First-principles data

| Compound | Symmetry | System | observed | Theory | Remark | Result |
|---|---|---|---|---|---|---|
| Si8GeCSn6 | Cm | +0.8% uniaxial strain along [001] | - | DFT (PBE) | - | DOS near EF (about ±0.4 eV) 0.211 states/eV per atom; strain energy 0.250 meV per atom; uniaxial stress (tension positive) 0.434 GPa |
| hexagonal K3P | P6_3/mmc, no. 194 | +1.8% [1-100]/[0001] shear strain | - | DFT (PBE) | doubtful: the gap is so narrow that the bands may be inverted | orientationally averaged effective hole mass (harmonic average) 1.630 m_0 |
| orthorhombic O4SiTi | Cmmm, no. 65 | - | - | PBEsol+U | without LO-TO splitting | highest Γ-point phonon frequency 850 1/cm |
| rhombohedral CdTe2Zn | R3m, no. 160 | biaxially strained by -2.25% in the (0001) plane | - | DFT-LDA | without LO-TO splitting | highest Γ-point phonon frequency 186 1/cm |
| SnSi2Ge3 | P3m1 | +1% biaxial strain in the (0001) plane | - | GFN1-xTB (tight binding) | - | strain energy 1.926 meV per atom; mean in-plane stress σ∥ (positive = tensile) 1.271 GPa |
| trigonal SSe3Zr2 | P3m1, no. 156 | - | - | rSCAN | doubtful | DOS near EF (about ±0.2 eV) 0.113 states/eV per atom |
| FeRu | P4/mmm | +1% uniaxial strain along [100] | - | DFT (PBEsol) | doubtful | DOS near EF (about ±0.2 eV) 1.346 states/eV per atom; mean Fermi velocity ⟨vF⟩ 4.438 10⁵ m/s; strain energy 1.655 meV per atom; uniaxial stress (tension positive) 4.855 GPa |
| MgP2S6Zr | - | two-dimensional crystal, in the MgP2TiS6 lattice | - | DFT-LDA | - | N(EF) 0.557 states/eV per atom |
| cubic perovskite CoO3Sr | - | biaxially strained by -0.8% in the (001) plane | - | SCAN | - | theoretical bandgap 0.0 eV |
| Sc4N3F3 | C2 | - | - | DFT-LDA | - | orientationally averaged effective hole mass (harmonic average) 2.296 m_0 |
| Na2TeO3 | Pma2 | -0.75% uniaxial strain along [100] | - | DFT (PBE) | - | orientationally averaged effective hole mass (harmonic average) 1.808 m_0 |
| tetragonal AlN2Y | P4/mmm, no. 123 | - | - | AM05 | - | E_f -1.0 eV atom⁻¹ |
| B1 ClLi | - | - | band gap 9.4 eV (rock salt, mostly low-temperature values) | GW (G0W0 from LDA) | - | theoretical bandgap 8.9 eV |
| tetragonal AuO4Y2 | I4/mmm, no. 139 | - | - | SevenNet-l3i5 (machine-learned potential) | - | shear modulus (VRH average) 34.84 GPa; Young's modulus (Voigt–Reuss–Hill average) 96.35 GPa; elastic stiffness constant C11 330.1 GPa; elastic stiffness constant C12 159.3 GPa; elastic stiffness constant C13 43.44 GPa; elastic stiffness constant C33 181.5 GPa |
| SnMo3Te8 | Pm | - | - | r2SCAN meta-GGA | doubtful: it includes the strain energy of another functional's geometry | E_f -0.1 eV atom⁻¹ |
| hexagonal Ge3N8Si3 | P-6, no. 174 | biaxially strained by -1.2% in the (0001) plane | - | DFT (PBEsol) | - | theoretical direct band gap 3.345 eV |